Simulation summary

Pd₃Sn (Fm3̄m) (cell parameters taken from Ni₃Sn) was studied in PET-OMat-S (machine-learned potential), where its stiffness matrix element C11 equals 450.7 GPa, its stiffness matrix element C12 equals 480.9 GPa and its stiffness matrix element C44 equals 221.9 GPa.

Within MACE-MPA-0 (machine-learned potential), Sn2CoN2 (I4/mmm) (remark: doubtful: it relaxed to a cell whose proportions differ from the given one's by over 8%) is found to have a stiffness matrix element C11 of 137.9 GPa, a stiffness matrix element C12 of 60.41 GPa, a stiffness matrix element C13 of 71.90 GPa, a stiffness matrix element C33 of 220.2 GPa and a stiffness matrix element C44 of -6.37 GPa.

USb (Fm3̄m) was studied in PET-OMat-S (machine-learned potential), where its stiffness matrix element C11 equals 174.6 GPa, its stiffness matrix element C12 equals 3.14 GPa and its stiffness matrix element C44 equals -0.24 GPa.

Hf₄Nb₄Mo (I4/mmm) was studied in PET-OMat-S (machine-learned potential), where its stiffness matrix element C11 equals 173.9 GPa, its stiffness matrix element C12 equals 90.55 GPa, its stiffness matrix element C13 equals 89.74 GPa, its stiffness matrix element C33 equals 189.1 GPa and its stiffness matrix element C44 equals 6.53 GPa.

Within DFT (PBEsol), LaAsO₃ (R3m) (cell parameters taken from LuAsO₃) is found to have a stiffness matrix element C11 of 150.4 GPa, a stiffness matrix element C12 of 253.5 GPa, a stiffness matrix element C13 of 112.8 GPa, a stiffness matrix element C33 of 14.71 GPa and a stiffness matrix element C44 of -11.72 GPa.

Within PET-MAD-S 1.6 (machine-learned potential), Na₂ZnSiS₄ (I4̄) (under 2 GPa) is found to have a stiffness matrix element C11 of 94.45 GPa, a stiffness matrix element C12 of 37.07 GPa, a stiffness matrix element C13 of 39.95 GPa, a stiffness matrix element C33 of 37.94 GPa and a stiffness matrix element C44 of 23.70 GPa.

Within PET-OMat-S (machine-learned potential), WNi₂ (I4/mmm) (remark: doubtful: the cell is unstable against strain in DFT) is found to have a stiffness matrix element C11 of 225.6 GPa, a stiffness matrix element C12 of 304.9 GPa, a stiffness matrix element C13 of 191.2 GPa, a stiffness matrix element C33 of 414.7 GPa and a stiffness matrix element C44 of 119.3 GPa.

UPb (Pm-3m) was studied in DFT (PBEsol) (remark: doubtful: the cell is unstable against strain in DFT), where its stiffness matrix element C11 equals 56.54 GPa, its stiffness matrix element C12 equals 93.00 GPa and its stiffness matrix element C44 equals 43.14 GPa.

Within SevenNet-l3i5 (machine-learned potential), InSb (P6₃/mmc) is found to have a stiffness matrix element C11 of 49.58 GPa, a stiffness matrix element C12 of 43.12 GPa, a stiffness matrix element C13 of 42.01 GPa, a stiffness matrix element C33 of 62.62 GPa and a stiffness matrix element C44 of -0.56 GPa.

Na2AgF3 (P-3m1) was studied in DFT (PBEsol), where its stiffness matrix element C11 equals 73.81 GPa, its stiffness matrix element C12 equals 38.17 GPa, its stiffness matrix element C13 equals 47.64 GPa, its stiffness matrix element C33 equals 97.35 GPa and its stiffness matrix element C44 equals -0.82 GPa.

Within MACE-MPA-0 (machine-learned potential), PdAuAg₂ (P3̄m1) (remark: doubtful: the cell is unstable against strain in DFT) is found to have a stiffness matrix element C11 of 67.31 GPa, a stiffness matrix element C12 of 86.54 GPa, a stiffness matrix element C13 of 60.78 GPa, a stiffness matrix element C33 of 153.1 GPa and a stiffness matrix element C44 of 31.85 GPa.

Au6In (R-3) was studied in PET-OMat-S (machine-learned potential), where its stiffness matrix element C11 equals 140.3 GPa, its stiffness matrix element C12 equals 115.9 GPa, its stiffness matrix element C13 equals 87.76 GPa, its stiffness matrix element C33 equals 136.4 GPa and its stiffness matrix element C44 equals 6.45 GPa.

SrCu3Ge4O12 (Im-3) was studied in DFT (PBEsol) (remark: doubtful: two programs disagree under PBEsol), where its stiffness matrix element C11 equals 385.4 GPa, its Hill-averaged Poisson ratio equals 0.254 and its polycrystalline longitudinal sound velocity equals 7.579 km s⁻¹.

Sr₂RuAlSe₆ (Fm3̄m) was studied in MACE-MPA-0 (machine-learned potential), where its stiffness matrix element C11 equals 82.10 GPa, its stiffness matrix element C12 equals 42.86 GPa and its stiffness matrix element C44 equals -5.58 GPa.

Zn4NiAgGa2 (P4/mmm) was studied in DFT (PBEsol) (remark: doubtful: the cell is unstable against strain in DFT), where its stiffness matrix element C11 equals 116.5 GPa, its stiffness matrix element C12 equals 82.57 GPa, its stiffness matrix element C13 equals 71.72 GPa, its stiffness matrix element C33 equals 234.7 GPa and its stiffness matrix element C44 equals 44.39 GPa.

Within PET-MAD-S 1.6 (machine-learned potential), KGaTe₂ (I4̄2d) (remark: doubtful: the cell is unstable against strain in DFT) is found to have a stiffness matrix element C11 of 48.75 GPa, a stiffness matrix element C12 of 17.83 GPa, a stiffness matrix element C13 of 14.87 GPa, a stiffness matrix element C33 of 18.48 GPa and a stiffness matrix element C44 of 10.91 GPa.

Ni₅CuGe₂ (R3̄m) was studied in PET-OMat-S (machine-learned potential), where its stiffness matrix element C11 equals 267.6 GPa, its stiffness matrix element C12 equals 152.8 GPa, its stiffness matrix element C13 equals 115.2 GPa, its stiffness matrix element C33 equals 299.3 GPa and its stiffness matrix element C44 equals 22.47 GPa.

YV₂O₆ (P3̄1m) was studied in PET-OMat-S (machine-learned potential), where its stiffness matrix element C11 equals 228.3 GPa, its stiffness matrix element C12 equals 190.8 GPa, its stiffness matrix element C13 equals 103.5 GPa, its stiffness matrix element C33 equals 188.8 GPa and its stiffness matrix element C44 equals 56.46 GPa.

Within DFT (r2SCAN), Fe (Fm3̄m) (remark: doubtful) is found to have a stiffness matrix element C11 of 92.21 GPa, a stiffness matrix element C12 of 189.5 GPa, a stiffness matrix element C44 of 67.18 GPa and a largest local magnetic moment (spin contribution) of 2.877 Bohr magnetons. Experiment gives Fe (fcc, Fm-3m) an ordered moment of 0.7 μB (for Fe, metastable fcc phase).

Within DFT (PBEsol), LiSe₂ (Pa3̄) (remark: doubtful: the cell is unstable against strain in DFT) is found to have a stiffness matrix element C11 of -496.6 GPa, a stiffness matrix element C12 of 292.2 GPa and a stiffness matrix element C44 of -3.67 GPa.

CaP₂GeO₆ (R3̄) (cell parameters taken from CaB₂GeO₆) was studied in DFT (r2SCAN) (remark: doubtful: the cells may be in different spin or electronic states, so their differences needn't come from the stated change), where its stiffness matrix element C11 equals 395.7 GPa, its stiffness matrix element C12 equals 192.0 GPa, its stiffness matrix element C13 equals 108.3 GPa, its stiffness matrix element C33 equals 211.2 GPa and its stiffness matrix element C44 equals -8.93 GPa.

Within hybrid DFT (HSE06), RbLiWO₄ (P6₃) (remark: doubtful: the cell is unstable against strain in DFT) is found to have a stiffness matrix element C11 of 37.16 GPa, a stiffness matrix element C12 of 12.92 GPa, a stiffness matrix element C13 of 12.19 GPa, a stiffness matrix element C33 of 52.85 GPa and a stiffness matrix element C44 of -15.30 GPa.

Within SevenNet-0 (machine-learned potential), RuPdSi (P4/nmm) (remark: doubtful: it relaxed to a cell whose proportions differ from the given one's by over 8%) is found to have a stiffness matrix element C11 of 199.5 GPa, a stiffness matrix element C12 of 180.8 GPa, a stiffness matrix element C13 of 150.9 GPa, a stiffness matrix element C33 of 278.6 GPa and a stiffness matrix element C44 of -56.40 GPa.

TiMnPtTl (F4̄3m) was studied in PET-OMat-S (machine-learned potential), where its stiffness matrix element C11 equals 60.58 GPa, its stiffness matrix element C12 equals 89.85 GPa and its stiffness matrix element C44 equals 47.36 GPa.

Within PET-OMat-S (machine-learned potential), NiAu₂CuIn₂ (P3m1) is found to have a stiffness matrix element C11 of 144.8 GPa, a stiffness matrix element C12 of 100.8 GPa, a stiffness matrix element C13 of 77.80 GPa, a stiffness matrix element C33 of 133.4 GPa and a stiffness matrix element C44 of 14.79 GPa.

AgGaS₂ (P3m1) (cell parameters taken from AgAlS₂) was studied in PET-OMat-S (machine-learned potential), where its stiffness matrix element C11 equals 103.8 GPa, its stiffness matrix element C12 equals 73.99 GPa, its stiffness matrix element C13 equals 55.02 GPa, its stiffness matrix element C33 equals 182.2 GPa and its stiffness matrix element C44 equals 8.93 GPa.

LaPd₃B (Pm3̄m) was studied in hybrid DFT (HSE06) (remark: doubtful: the cell is unstable against strain in DFT), where its stiffness matrix element C11 equals 160.4 GPa, its stiffness matrix element C12 equals 120.5 GPa and its stiffness matrix element C44 equals -52.61 GPa.

AgLuS₂ (R3̄m) was studied in PET-OMat-S (machine-learned potential), where its stiffness matrix element C11 equals 127.5 GPa, its stiffness matrix element C12 equals 53.23 GPa, its stiffness matrix element C13 equals 47.47 GPa, its stiffness matrix element C33 equals 81.90 GPa and its stiffness matrix element C44 equals -1.62 GPa.

PtCu (P2₁3) was studied in PET-OMat-S (machine-learned potential), where its stiffness matrix element C11 equals 81.67 GPa, its stiffness matrix element C12 equals 226.3 GPa and its stiffness matrix element C44 equals -11.06 GPa.

CuAl2 (I4/mmm) was studied in DFT (r2SCAN) (remark: doubtful: differences from other cells or methods may come from unequal k-meshes, smearings or other settings), where its stiffness matrix element C11 equals 183.8 GPa, its stiffness matrix element C12 equals 86.73 GPa, its stiffness matrix element C13 equals 68.68 GPa, its stiffness matrix element C33 equals 181.9 GPa and its stiffness matrix element C44 equals 10.61 GPa.

VNi (Pm3̄m) was studied in HSE12 (remark: doubtful: the cell is unstable against strain in DFT), where its stiffness matrix element C11 equals 120.1 GPa, its stiffness matrix element C12 equals 279.4 GPa and its stiffness matrix element C44 equals -34.90 GPa.

Within MEAM (force field), Ni₅FeCo₄ (P4/mmm) (remark: doubtful: the cell is unstable against strain in DFT) is found to have a stiffness matrix element C11 of 104.1 GPa, a stiffness matrix element C12 of 254.2 GPa, a stiffness matrix element C13 of 169.1 GPa, a stiffness matrix element C33 of 275.5 GPa and a stiffness matrix element C44 of 108.2 GPa.